Relaxed structures from a DFT study of interstitial H in amorphous In-Ga-Mg oxide (In:Ga:Mg = 1:1:1)

They can include metastable forms and reference structures, such as a clean host or a free molecule. Learned potentials proposed many of the starting structures, and made any amorphous part.

A periodic cell (Ga22HIn22Mg22O88, charge -1), relaxed in HSE06:
155
Lattice="12.3275 0 0 0 12.3275 0 0 0 12.3275" pbc="T T T"
O 11.282 3.57 0.161
In 1.154 3.235 0.418
Mg 3.158 9.178 0.486
Mg 7.713 1.53 0.571
O 6.64 10.006 0.697
In 11.344 5.629 0.85
O 5.935 2.614 0.862
In 4.224 3.927 0.896
O 4.419 7.758 0.948
In 6.584 7.882 0.926
Mg 2.164 12.235 0.856
Mg 2.435 6.57 1.017
O 4.082 12.205 0.995
O 11.128 0.924 1.16
O 1.007 5.199 1.252
Ga 10.259 8.668 1.259
O 7.29 5.314 1.405
O 8.678 7.836 1.373
O 11.524 10.109 1.496
In 10.004 11.666 1.739
O 11.527 7.437 1.869
O 2.651 3.058 1.966
Mg 10.428 3.143 2.004
O 7.926 0.115 2.091
O 8.591 2.515 2.081
Ga 7.318 10.748 2.223
O 2.767 9.714 2.422
In 6.877 3.681 2.512
O 10.075 5.078 2.517
O 0.008 3.044 2.579
Mg 8.434 6.376 2.644
Mg 4.219 11.365 2.724
O 1.325 12.101 2.701
O 9.015 10.08 2.793
O 4.906 4.324 2.852
Mg 0.731 10.204 2.902
O 2.78 6.455 3.003
O 6.457 7.352 2.976
In 12.211 1.159 3.233
In 1.446 4.516 3.272
O 5.945 10.49 3.385
Mg 4.782 6.209 3.504
Ga 2.717 8.254 3.589
Mg 3.826 2.629 3.655
Ga 11.803 7.243 3.69
O 10.356 0.268 3.812
O 3.926 0.594 3.897
In 8.535 1.351 3.881
O 0.877 8.403 3.982
Ga 5.931 8.765 3.982
H 7.237 3.163 4.25
O 10.113 7.873 4.275
Ga 9.96 9.713 4.348
O 10.05 2.946 4.426
Ga 10.124 4.835 4.407
O 12.105 5.55 4.362
O 11.673 10.406 4.433
O 8.372 5.636 4.542
O 4.282 8.208 4.566
Mg 2.166 12.28 4.656
O 2.414 3.48 4.766
O 0.335 0.729 5.283
O 2.105 10.367 5.252
O 7.297 0.536 5.358
O 5.067 2.876 5.35
O 5.264 5.834 5.432
O 6.952 8.687 5.524
In 5.013 0.758 5.73
Ga 0.502 9.606 5.741
O 9.322 10.807 5.687
Ga 11.073 12.01 5.678
In 6.825 4.405 5.919
In 8.56 7.314 5.858
Mg 7.098 10.794 5.905
In 3.767 4.43 6.114
O 5.174 10.991 6.207
O 10.441 5.034 6.346
Mg 0.238 5.059 6.389
Mg 5.2 7.684 6.373
O 2.946 0.428 6.469
In 10.466 2.822 6.475
O 2.17 5.638 6.481
O 0.528 8.126 6.779
O 10.101 0.825 6.943
In 3.336 10.557 6.909
O 0.098 3.182 6.982
O 8.364 3.265 6.99
O 9.897 8.464 6.963
O 11.935 10.808 6.96
Mg 7.754 1.376 7.123
In 1.422 1.656 7.06
O 7.61 6.037 7.212
O 3.491 8.155 7.372
Ga 1.852 7.083 7.52
Ga 9.483 10.151 7.477
O 5.412 4.286 7.639
O 5.779 1.211 7.679
O 7.688 10.483 7.753
O 0.082 5.973 8.149
Mg 11.384 7.716 8.051
In 9.242 5.126 8.198
Ga 4.908 2.686 8.393
O 3.067 2.84 8.42
O 5.925 8.006 8.408
Mg 6.276 5.824 8.75
O 2.395 10.484 8.713
Mg 9.975 0.595 8.947
O 0.843 0.693 8.876
Ga 6.844 9.479 9.043
In 0.328 10.91 8.969
O 10.232 10.939 9.009
O 8.132 1.258 9.072
O 9.847 6.94 9.09
Ga 4.085 7.705 9.102
O 2.25 6.858 9.371
Mg 6.106 0.377 9.497
O 10.619 4.045 9.474
Ga 12.301 4.884 9.595
O 0.033 8.838 9.607
O 7.662 4.636 9.658
O 4.588 5.982 9.687
Ga 7.542 2.777 9.92
O 5.82 10.755 9.961
In 2.21 1.739 10.091
O 5.753 2.449 10.052
O 3.927 0.414 10.215
Mg 3.106 4.727 10.286
O 1.241 3.857 10.445
O 8.139 9.618 10.409
In 3.61 10.712 10.379
O 10.71 1.424 10.543
Ga 1.078 7.614 10.535
O 3.978 8.67 10.679
Ga 10.38 7.11 10.765
Ga 9.952 10.292 10.779
O 12.109 6.283 10.936
Ga 10.273 3.123 11.041
O 11.781 11.187 11.062
O 6.773 0.368 11.545
Mg 4.668 6.884 11.504
O 6.609 6.859 11.459
Ga 7.266 10.896 11.52
O 3.392 2.81 11.565
O 8.466 2.995 11.553
O 10.607 8.724 11.675
Ga 11.744 0.569 11.763
In 7.791 5.212 11.756
O 9.719 5.845 11.882
O 1.149 1.222 11.994
In 4.838 1.221 11.973
O 2.142 10.672 11.96
O 3.467 5.461 12.114
Mg 0.324 9.741 12.097
O 9.131 11.267 12.137
O 1.526 8.057 12.267

A periodic cell (Ga22HIn22Mg22O88, charge +1), relaxed in r2SCAN:
155
Lattice="12.3275 0 0 0 12.3275 0 0 0 12.3275" pbc="T T T"
O 11.215 3.589 0.253
Mg 7.743 1.578 0.546
Mg 3.168 9.221 0.55
In 0.996 3.187 0.567
In 4.24 3.996 0.738
O 6.615 10.023 0.721
O 5.907 2.619 0.801
In 11.342 5.677 0.879
In 6.609 7.886 0.888
Mg 2.15 12.289 0.911
O 4.447 7.751 0.964
Mg 2.422 6.607 1.058
O 4.068 11.996 1.101
O 11.187 0.954 1.217
O 1.036 5.185 1.336
O 8.678 7.8 1.33
Ga 10.219 8.728 1.299
O 7.166 5.377 1.414
O 2.834 2.593 1.462
O 11.505 10.156 1.53
In 9.975 11.732 1.79
O 11.526 7.491 1.886
O 7.877 0.163 2.112
O 8.555 2.594 2.058
Mg 10.398 3.193 2.137
Ga 7.28 10.788 2.25
In 6.795 3.697 2.512
O 2.736 9.69 2.489
O 0.103 3.071 2.644
O 10.061 5.145 2.56
Mg 8.389 6.414 2.682
O 4.747 4.3 2.775
O 8.994 10.071 2.756
Mg 4.162 11.224 2.836
O 1.344 12.132 2.77
Mg 0.704 10.221 2.924
O 6.475 7.373 2.973
O 2.738 6.48 3.071
In 12.171 1.162 3.296
Mg 3.692 2.479 3.252
In 1.371 4.704 3.405
Mg 4.787 6.247 3.423
O 5.942 10.493 3.446
Ga 11.736 7.283 3.709
Ga 2.673 8.28 3.709
O 10.272 0.333 3.855
O 3.966 0.602 3.92
In 8.378 1.433 3.922
Ga 5.944 8.756 4.012
O 0.82 8.407 4.054
O 10.044 7.876 4.281
Ga 9.921 9.721 4.331
O 6.902 2.946 4.418
O 10.072 2.996 4.421
Ga 10.089 4.874 4.446
O 12.048 5.602 4.434
O 11.632 10.434 4.43
O 2.59 3.468 4.544
O 8.34 5.653 4.585
O 4.285 8.201 4.589
Mg 2.133 12.265 4.707
O 0.311 0.705 5.335
O 2.065 10.336 5.266
O 7.245 0.352 5.398
O 5.283 5.86 5.388
O 6.977 8.65 5.55
In 5.074 0.447 5.693
O 9.294 10.781 5.684
Ga 10.998 12.011 5.676
Ga 0.433 9.6 5.764
In 6.952 4.466 5.919
In 3.673 4.618 5.916
In 8.586 7.317 5.937
Mg 7.14 10.689 5.927
O 5.15 10.716 6.186
O 10.378 5.083 6.389
O 2.032 5.671 6.397
Mg 5.249 7.705 6.405
O 2.985 0.378 6.476
In 10.436 2.812 6.496
Mg 0.11 5.099 6.465
O 5.187 3.554 6.789
O 0.091 3.185 6.913
O 0.501 8.152 6.859
In 3.293 10.44 6.944
O 10.024 0.808 6.956
O 9.917 8.474 7.019
O 11.839 10.79 6.981
Mg 7.772 1.251 7.128
In 1.395 1.607 7.093
O 8.378 3.245 7.168
O 7.545 6.072 7.309
O 3.461 8.105 7.367
Ga 9.547 10.186 7.495
O 5.735 0.946 7.63
Ga 1.799 7.065 7.562
O 7.744 10.585 7.785
Ga 4.752 2.426 8.143
Mg 11.364 7.74 8.144
O 0.059 5.976 8.231
O 2.949 2.721 8.342
In 9.246 5.128 8.251
O 5.936 8.155 8.445
O 2.367 10.488 8.756
O 0.766 0.686 8.9
Mg 9.971 0.609 8.991
In 0.287 10.902 9.007
O 8.097 1.216 9.103
Ga 4.082 7.733 9.086
Ga 6.844 9.635 9.057
O 10.249 10.954 9.063
Mg 6.578 6.351 9.181
O 9.785 6.968 9.156
O 2.253 6.787 9.417
Mg 6.154 0.419 9.548
O 10.628 4.038 9.526
O 4.667 5.998 9.549
O 5.751 2.517 9.735
O 7.656 4.712 9.681
Ga 12.292 4.882 9.69
O 0.045 8.82 9.665
Ga 7.559 2.851 9.757
O 5.772 10.828 10.005
In 2.143 1.789 10.108
Mg 3.065 4.888 10.195
O 3.858 0.49 10.412
In 3.575 10.744 10.425
O 1.264 3.85 10.516
O 8.115 9.664 10.453
O 10.679 1.436 10.609
H 4.659 2.936 10.581
Ga 1.096 7.607 10.594
O 3.946 8.668 10.678
Ga 10.341 7.127 10.83
Ga 9.937 10.325 10.829
O 12.098 6.29 11.018
O 3.805 3.074 11.125
Ga 10.237 3.137 11.099
O 11.768 11.19 11.109
O 6.622 6.844 11.331
O 8.402 2.999 11.492
Mg 4.649 6.931 11.488
O 6.744 0.407 11.577
Ga 7.263 10.936 11.573
O 10.586 8.75 11.716
Ga 11.74 0.566 11.791
In 7.784 5.15 11.81
O 9.705 5.807 11.903
O 1.152 1.249 11.973
O 2.113 10.695 12.012
O 3.394 5.551 12.06
Mg 0.31 9.745 12.139
In 4.829 1.061 12.207
O 9.115 11.333 12.174
O 1.533 8.073 12.321

A periodic cell (Ga22HIn22Mg22O88, charge +1), relaxed in HSE06:
155
Lattice="12.3275 0 0 0 12.3275 0 0 0 12.3275" pbc="T T T"
O 11.196 3.578 0.266
Mg 7.746 1.583 0.549
In 0.964 3.166 0.588
Mg 3.165 9.212 0.55
In 4.219 3.972 0.731
O 6.639 10.034 0.723
O 5.891 2.602 0.791
In 11.326 5.659 0.894
In 6.615 7.904 0.888
Mg 2.158 12.294 0.906
Mg 2.389 6.593 1.047
O 4.468 7.781 0.954
O 4.069 12.031 1.126
O 11.202 0.908 1.211
O 1.014 5.166 1.338
Ga 10.237 8.704 1.281
O 7.195 5.352 1.416
O 8.674 7.823 1.365
O 2.803 2.613 1.47
O 11.496 10.138 1.533
In 9.968 11.721 1.79
O 11.524 7.47 1.889
O 7.877 0.165 2.106
O 8.549 2.586 2.061
Mg 10.383 3.201 2.173
Ga 7.274 10.796 2.264
In 6.786 3.682 2.496
O 2.731 9.688 2.485
O 10.061 5.148 2.576
O 0.089 3.05 2.655
O 4.754 4.288 2.748
Mg 8.381 6.407 2.683
O 8.979 10.1 2.785
Mg 4.145 11.228 2.84
O 1.346 12.129 2.768
Mg 0.705 10.221 2.929
O 2.734 6.478 3.048
O 6.462 7.369 2.959
Mg 3.676 2.476 3.242
In 12.167 1.139 3.288
In 1.358 4.698 3.395
Mg 4.786 6.234 3.396
O 5.922 10.48 3.433
Ga 11.737 7.29 3.716
Ga 2.672 8.27 3.688
O 10.27 0.341 3.854
O 3.964 0.609 3.933
In 8.376 1.437 3.917
O 0.825 8.41 4.046
Ga 5.933 8.747 4.004
O 10.066 7.898 4.308
Ga 9.925 9.736 4.334
O 6.922 2.971 4.41
O 10.06 3.008 4.42
O 12.056 5.604 4.43
O 11.637 10.44 4.436
O 2.606 3.504 4.52
Ga 10.09 4.886 4.463
O 8.357 5.683 4.604
O 4.275 8.202 4.582
Mg 2.126 12.26 4.711
O 0.31 0.704 5.327
O 2.066 10.336 5.273
O 7.239 0.36 5.388
O 5.284 5.863 5.365
O 6.966 8.653 5.541
In 5.066 0.431 5.694
O 9.308 10.784 5.703
Ga 11.007 12.011 5.687
Ga 0.438 9.601 5.766
In 6.954 4.478 5.912
In 3.682 4.634 5.895
In 8.571 7.336 5.947
Mg 7.134 10.695 5.936
O 5.145 10.721 6.202
O 10.398 5.063 6.397
O 2.045 5.657 6.416
Mg 5.233 7.709 6.394
O 2.976 0.368 6.471
In 10.446 2.808 6.478
Mg 0.127 5.075 6.473
O 5.184 3.613 6.822
O 0.503 8.143 6.846
O 0.096 3.16 6.9
In 3.286 10.446 6.941
O 10.039 0.82 6.954
O 9.894 8.471 7.043
O 11.861 10.793 6.984
Mg 7.765 1.287 7.109
In 1.393 1.585 7.109
O 8.392 3.258 7.143
O 7.554 6.067 7.308
O 3.462 8.102 7.374
Ga 9.53 10.184 7.506
O 5.734 0.975 7.606
Ga 1.799 7.06 7.562
O 7.731 10.576 7.787
Ga 4.752 2.445 8.14
Mg 11.366 7.725 8.126
In 9.245 5.112 8.244
O 0.074 5.966 8.228
O 2.947 2.675 8.337
O 5.938 8.148 8.452
O 2.373 10.498 8.752
O 0.78 0.677 8.913
Mg 9.96 0.611 8.982
In 0.294 10.898 8.999
O 8.095 1.24 9.083
O 9.807 6.934 9.149
Ga 4.084 7.731 9.089
Ga 6.824 9.64 9.062
O 10.245 10.959 9.059
Mg 6.571 6.341 9.178
O 2.253 6.795 9.418
Mg 6.179 0.417 9.517
O 10.627 4.041 9.544
O 4.666 6.006 9.571
O 0.043 8.817 9.646
O 5.745 2.499 9.737
O 7.657 4.71 9.688
Ga 12.293 4.881 9.69
Ga 7.544 2.853 9.78
O 5.756 10.846 9.987
In 2.144 1.799 10.116
Mg 3.06 4.909 10.225
O 8.11 9.684 10.442
In 3.571 10.745 10.419
O 3.831 0.488 10.456
O 1.265 3.853 10.509
O 10.672 1.422 10.609
H 4.642 2.937 10.58
Ga 1.088 7.613 10.583
O 3.95 8.678 10.668
Ga 10.365 7.116 10.816
Ga 9.95 10.319 10.821
O 12.107 6.287 11.014
O 3.795 3.099 11.107
Ga 10.237 3.121 11.101
O 11.781 11.175 11.098
O 6.629 6.846 11.351
O 8.402 3.006 11.495
Mg 4.654 6.94 11.498
O 6.77 0.402 11.563
Ga 7.294 10.94 11.582
O 10.581 8.74 11.701
Ga 11.741 0.549 11.781
In 7.801 5.169 11.812
O 9.71 5.836 11.921
O 1.142 1.254 11.971
O 2.129 10.695 12.021
O 3.409 5.557 12.084
In 4.863 1.027 12.197
Mg 0.327 9.754 12.152
O 9.137 11.321 12.171
O 1.531 8.075 12.309

A periodic cell (Ga22HIn22Mg22O88, charge +1), relaxed in r2SCAN:
155
Lattice="12.3275 0 0 0 12.3275 0 0 0 12.3275" pbc="T T T"
O 11.202 3.541 0.236
In 1.04 3.2 0.443
Mg 3.179 9.127 0.519
Mg 7.652 1.553 0.6
O 6.58 10.005 0.722
O 5.879 2.658 0.828
In 4.169 3.948 0.845
In 11.306 5.626 0.89
O 4.465 7.677 0.928
In 6.619 7.859 0.877
Mg 2.135 12.218 0.884
Mg 2.401 6.524 0.976
O 4.045 12.286 1.078
O 11.101 0.941 1.234
O 0.982 5.181 1.254
O 8.681 7.784 1.325
Ga 10.231 8.698 1.3
O 7.132 5.39 1.419
O 11.509 10.132 1.531
In 9.947 11.696 1.814
O 2.59 3.023 1.915
O 11.524 7.458 1.884
O 7.863 0.135 2.134
O 8.498 2.578 2.1
Mg 10.366 3.137 2.103
Ga 7.263 10.762 2.251
O 2.765 9.689 2.438
O 10.019 5.105 2.543
In 6.783 3.71 2.555
O 12.318 3.057 2.655
Mg 8.382 6.393 2.67
Mg 4.179 11.338 2.741
O 8.975 10.032 2.763
O 1.35 12.111 2.766
O 4.782 4.308 2.857
Mg 0.72 10.206 2.925
O 2.753 6.439 2.99
O 6.477 7.392 2.968
In 12.168 1.143 3.267
In 1.46 4.51 3.293
Mg 3.761 2.518 3.417
Mg 4.792 6.244 3.427
O 5.904 10.513 3.439
Ga 2.693 8.232 3.619
Ga 11.808 7.225 3.696
O 10.261 0.315 3.87
O 3.972 0.606 3.969
In 8.351 1.43 3.951
O 0.861 8.401 4.036
Ga 5.922 8.772 3.997
O 10.119 7.855 4.31
Ga 9.945 9.695 4.313
O 10.012 2.966 4.419
Ga 10.104 4.847 4.416
O 12.109 5.531 4.37
O 11.646 10.429 4.414
O 6.801 2.927 4.487
O 8.337 5.636 4.567
O 4.275 8.181 4.564
O 2.63 3.435 4.749
Mg 2.131 12.285 4.72
O 0.297 0.723 5.339
O 2.042 10.377 5.302
O 7.242 0.344 5.427
O 5.297 5.861 5.388
O 6.971 8.652 5.536
In 5.074 0.455 5.74
O 9.29 10.742 5.661
Ga 10.985 12.015 5.655
Ga 0.426 9.603 5.754
In 8.617 7.314 5.89
Mg 7.161 10.689 5.924
In 6.944 4.488 5.951
In 3.694 4.659 6.03
O 10.409 5.068 6.341
O 5.174 10.746 6.291
In 10.481 2.777 6.45
Mg 0.135 5.119 6.432
O 2.037 5.717 6.441
Mg 5.298 7.688 6.382
O 2.978 0.41 6.516
O 0.475 8.162 6.857
O 10.013 0.798 6.953
O 0.1 3.21 6.96
In 3.283 10.46 6.959
O 11.764 10.762 6.975
Mg 7.766 1.31 7.122
In 1.413 1.655 7.099
O 8.412 3.249 7.099
O 9.867 8.447 7.091
O 5.226 3.933 7.231
O 7.627 6.099 7.3
O 3.539 8.114 7.339
Ga 1.825 7.142 7.538
Ga 9.587 10.199 7.479
O 5.723 1.131 7.616
O 7.771 10.614 7.778
In 9.253 5.006 8.192
O 12.287 5.975 8.23
Mg 11.321 7.719 8.15
Ga 4.755 2.54 8.331
O 2.948 2.841 8.53
O 6.005 8.097 8.496
O 2.321 10.379 8.757
O 0.756 0.647 8.863
H 5.162 5.35 8.852
Mg 9.923 0.604 8.988
Ga 6.841 9.678 9.024
In 0.249 10.877 8.999
O 8.059 1.247 9.092
Ga 4.12 7.719 9.054
O 10.234 10.956 9.084
O 9.472 6.931 9.246
Mg 7.287 6.73 9.286
O 2.274 6.878 9.36
Mg 6.122 0.408 9.509
O 10.578 3.992 9.518
O 4.569 5.818 9.464
O 12.29 8.798 9.644
O 7.627 4.684 9.676
Ga 12.234 4.852 9.658
Ga 7.479 2.826 9.85
O 5.683 2.467 9.958
O 5.756 10.821 9.966
In 2.099 1.644 10.147
O 3.855 0.4 10.215
Mg 3.04 4.489 10.266
O 8.089 9.64 10.447
In 3.588 10.678 10.389
O 1.136 3.799 10.509
Ga 1.047 7.576 10.536
O 10.657 1.394 10.607
O 4.046 8.591 10.661
Ga 10.274 7.089 10.849
Ga 9.929 10.296 10.836
O 12.029 6.288 10.955
Ga 10.212 3.093 11.1
O 11.771 11.155 11.13
O 6.662 6.827 11.287
O 3.344 2.798 11.536
O 8.383 2.961 11.539
Mg 4.691 6.846 11.475
O 6.726 0.385 11.569
Ga 7.25 10.929 11.581
O 10.566 8.716 11.715
Ga 11.677 0.529 11.829
In 7.747 5.074 11.832
O 9.668 5.76 11.927
O 1.092 1.173 12.039
In 4.786 1.222 11.965
O 3.443 5.462 11.985
O 2.173 10.633 11.999
Mg 0.319 9.703 12.14
O 9.101 11.284 12.188
O 1.538 8.026 12.258

A periodic cell (Ga22HIn22Mg22O88, charge +1), relaxed in HSE06:
155
Lattice="12.3275 0 0 0 12.3275 0 0 0 12.3275" pbc="T T T"
O 11.182 3.536 0.24
In 1.01 3.194 0.448
Mg 3.172 9.125 0.527
Mg 7.649 1.56 0.592
O 6.607 10.014 0.718
O 5.87 2.652 0.825
In 4.159 3.935 0.849
In 11.281 5.615 0.91
O 4.486 7.709 0.919
In 6.624 7.877 0.873
Mg 2.131 12.219 0.888
Mg 2.362 6.513 0.968
O 4.032 12.307 1.104
O 11.121 0.902 1.225
O 0.951 5.172 1.256
Ga 10.239 8.683 1.29
O 7.15 5.367 1.414
O 8.675 7.8 1.354
O 11.5 10.12 1.532
In 9.936 11.694 1.801
O 2.57 3.029 1.894
O 11.514 7.443 1.891
O 7.865 0.137 2.127
O 8.501 2.566 2.089
Mg 10.357 3.14 2.122
Ga 7.258 10.772 2.256
O 2.756 9.691 2.438
In 6.782 3.694 2.533
O 10.013 5.1 2.554
O 12.309 3.035 2.653
Mg 8.37 6.385 2.669
O 4.786 4.293 2.845
O 8.969 10.057 2.775
Mg 4.163 11.344 2.752
O 1.347 12.112 2.77
Mg 0.718 10.209 2.929
O 2.749 6.442 2.966
O 6.465 7.388 2.954
In 12.159 1.126 3.265
In 1.432 4.507 3.28
Mg 3.727 2.518 3.401
Mg 4.791 6.235 3.406
O 5.888 10.5 3.418
Ga 2.691 8.225 3.601
Ga 11.803 7.235 3.705
O 10.258 0.317 3.866
In 8.357 1.434 3.944
O 3.967 0.619 3.981
O 0.864 8.403 4.03
Ga 5.913 8.765 3.985
O 10.133 7.882 4.332
Ga 9.949 9.716 4.308
O 10.011 2.972 4.423
Ga 10.105 4.851 4.43
O 12.104 5.537 4.369
O 11.652 10.434 4.42
O 6.859 2.957 4.465
O 4.267 8.175 4.549
O 8.36 5.667 4.582
O 2.619 3.474 4.708
Mg 2.121 12.285 4.729
O 0.292 0.72 5.335
O 2.044 10.381 5.313
O 7.234 0.357 5.419
O 5.301 5.863 5.375
O 6.962 8.654 5.525
In 5.066 0.448 5.741
O 9.301 10.743 5.673
Ga 10.989 12.015 5.664
Ga 0.431 9.606 5.756
In 6.949 4.495 5.939
In 8.609 7.335 5.894
Mg 7.154 10.696 5.931
In 3.694 4.671 5.989
O 5.163 10.75 6.283
In 10.48 2.773 6.442
O 10.423 5.037 6.354
Mg 0.148 5.092 6.446
Mg 5.289 7.681 6.364
O 2.967 0.412 6.515
O 2.046 5.701 6.458
O 0.494 8.159 6.849
O 10.025 0.805 6.955
O 0.099 3.18 6.953
In 3.281 10.468 6.956
O 11.777 10.76 6.98
Mg 7.743 1.327 7.119
In 1.4 1.63 7.123
O 8.412 3.256 7.099
O 5.206 3.849 7.117
O 9.862 8.44 7.108
O 7.642 6.097 7.292
O 3.557 8.107 7.342
Ga 1.842 7.139 7.531
Ga 9.582 10.192 7.484
O 5.708 1.104 7.616
O 7.767 10.59 7.773
Mg 11.342 7.713 8.13
In 9.253 4.999 8.187
O 12.296 5.965 8.231
Ga 4.744 2.532 8.299
O 2.942 2.805 8.534
O 6.019 8.089 8.514
O 2.332 10.394 8.752
O 0.78 0.632 8.887
Mg 9.902 0.6 8.985
Ga 6.832 9.685 9.03
In 0.253 10.873 8.994
O 8.05 1.261 9.085
H 5.273 5.362 9.074
Ga 4.135 7.713 9.056
O 10.232 10.959 9.08
Mg 7.339 6.761 9.288
O 9.475 6.914 9.251
O 2.279 6.9 9.35
Mg 6.105 0.42 9.513
O 10.575 4.009 9.535
O 4.543 5.815 9.511
O 12.289 8.799 9.629
O 7.614 4.698 9.675
Ga 12.239 4.855 9.667
Ga 7.467 2.838 9.844
O 5.677 2.484 9.918
O 5.753 10.831 9.963
In 2.122 1.637 10.159
O 3.856 0.386 10.253
Mg 3.047 4.473 10.305
O 8.088 9.657 10.442
In 3.586 10.67 10.388
O 1.14 3.806 10.527
Ga 1.049 7.586 10.522
O 10.653 1.387 10.6
O 4.048 8.598 10.65
Ga 10.297 7.089 10.839
Ga 9.933 10.297 10.831
O 12.039 6.297 10.946
Ga 10.206 3.082 11.098
O 11.78 11.147 11.12
O 6.665 6.831 11.296
O 3.37 2.792 11.531
O 8.376 2.977 11.525
Mg 4.684 6.856 11.489
O 6.721 0.392 11.568
Ga 7.261 10.941 11.579
O 10.556 8.716 11.707
Ga 11.682 0.52 11.814
In 7.763 5.094 11.827
O 9.673 5.791 11.939
O 1.092 1.18 12.034
In 4.785 1.209 11.986
O 3.445 5.462 12.017
O 2.184 10.633 12.005
Mg 0.328 9.712 12.149
O 1.536 8.03 12.247
O 9.11 11.296 12.173

A periodic cell (Ga22HIn22Mg22O88, charge +1), relaxed in r2SCAN:
155
Lattice="12.3275 0 0 0 12.3275 0 0 0 12.3275" pbc="T T T"
O 1.497 8.03 0.035
O 11.213 3.597 0.208
In 1.069 3.311 0.359
Mg 3.118 9.142 0.511
Mg 7.634 1.536 0.824
In 4.17 3.831 0.817
O 6.616 10.12 0.794
Mg 2.171 12.294 0.8
O 5.854 2.533 0.876
In 11.27 5.657 0.911
In 6.545 7.939 0.918
O 4.116 12.226 0.871
O 4.402 7.718 0.976
Mg 2.401 6.528 1.051
O 11.094 1.018 1.259
O 0.941 5.227 1.334
Ga 10.173 8.766 1.318
O 7.116 5.296 1.449
O 8.604 7.842 1.387
O 11.526 10.173 1.515
O 2.501 3.009 1.908
O 11.445 7.499 1.885
In 10.02 11.739 1.915
Mg 10.361 3.114 2.034
O 7.9 0.098 2.258
O 8.508 2.551 2.261
O 2.787 9.72 2.427
Ga 7.332 10.713 2.393
O 9.981 5.086 2.546
In 6.744 3.63 2.593
Mg 8.33 6.354 2.642
Mg 4.247 11.351 2.628
O 1.424 12.149 2.707
O 12.209 3.127 2.78
O 9.066 10.023 2.795
O 4.739 4.21 2.852
Mg 0.759 10.256 2.893
O 6.341 7.354 2.996
O 2.793 6.461 3.052
In 12.284 1.185 3.235
In 1.4 4.498 3.338
Mg 3.687 2.519 3.387
Mg 4.774 6.102 3.381
Ga 2.696 8.255 3.591
O 5.971 10.444 3.582
Ga 11.788 7.255 3.678
O 10.353 0.383 3.907
O 4.029 0.613 3.88
O 0.859 8.413 4.032
In 8.411 1.429 4.13
Ga 5.849 8.662 4.129
O 10.116 7.85 4.331
Ga 10.062 4.861 4.418
O 12.047 5.567 4.385
Ga 9.974 9.687 4.398
O 11.668 10.452 4.412
O 6.707 2.822 4.548
O 9.894 3.022 4.615
O 8.265 5.615 4.553
O 2.583 3.402 4.766
O 4.125 8.472 4.762
Mg 2.268 12.317 4.782
O 0.443 0.763 5.295
O 5.229 5.842 5.339
O 2.061 10.436 5.255
O 7.246 0.294 5.525
In 5.163 0.744 5.627
O 6.957 8.573 5.62
Ga 11.134 12.069 5.64
Ga 0.473 9.624 5.737
O 9.252 10.777 5.656
Mg 7.029 10.614 5.825
In 6.901 4.468 5.906
In 8.745 7.218 5.95
In 3.655 4.623 6.089
Mg 0.025 5.218 6.407
O 10.268 5.301 6.386
O 1.97 5.669 6.383
O 3.115 0.724 6.527
O 5.091 11.005 6.473
In 10.453 2.844 6.585
In 3.482 9.726 6.552
Mg 5.716 7.309 6.699
O 10.228 0.811 6.921
O 0.653 8.273 6.948
O 11.874 10.798 6.94
In 1.436 1.821 6.975
O 0.066 3.333 6.971
O 9.953 8.531 7.014
O 5.266 3.814 7.098
O 8.473 3.416 7.241
O 7.417 6.152 7.265
O 3.617 7.794 7.387
Mg 7.475 0.409 7.542
Ga 9.518 10.237 7.455
Ga 1.785 6.977 7.623
O 5.618 1.116 7.696
O 7.688 10.712 7.736
H 8.246 2.736 7.932
O 0.027 6.07 8.209
Mg 11.405 7.862 8.186
Mg 4.237 12.065 8.171
In 9.16 5.229 8.384
O 2.619 10.586 8.41
Ga 4.901 2.652 8.47
O 3.072 3.047 8.602
O 5.984 8.161 8.59
O 0.674 0.753 8.734
Mg 10.306 0.66 8.901
O 8.405 1.391 8.928
In 0.481 10.915 8.857
O 10.247 10.964 9.014
Ga 6.698 9.815 9.057
O 9.792 7.096 9.169
Ga 4.106 7.641 9.168
Mg 6.604 6.392 9.406
O 10.605 4.075 9.5
O 2.254 6.736 9.45
O 4.693 5.936 9.644
O 5.376 10.942 9.562
Ga 12.236 4.96 9.661
O 0.196 8.937 9.731
O 7.683 4.817 9.78
O 3.554 0.413 10.05
In 1.975 1.821 10.07
O 5.727 2.559 10.126
Mg 3.128 4.645 10.192
Ga 7.435 1.971 10.322
O 7.986 9.907 10.429
In 3.462 10.631 10.393
O 1.151 3.891 10.491
O 10.716 1.472 10.605
Ga 1.119 7.578 10.627
O 3.872 8.586 10.737
Ga 9.973 10.408 10.792
Ga 10.257 7.138 10.88
O 12.034 6.348 10.989
Ga 10.195 3.156 11.063
O 11.763 11.247 11.069
O 6.59 6.87 11.438
O 6.902 0.508 11.549
O 3.322 2.778 11.522
Mg 4.623 6.811 11.557
In 4.791 1.183 11.676
O 8.423 2.878 11.653
O 10.504 8.797 11.7
Ga 7.418 11.065 11.735
In 7.701 5.056 11.827
Ga 11.671 0.584 11.858
O 1.073 1.254 12.013
O 9.627 5.825 11.953
O 2.089 10.65 11.987
O 3.391 5.417 12.091
Mg 0.26 9.74 12.063
O 9.213 11.338 12.254
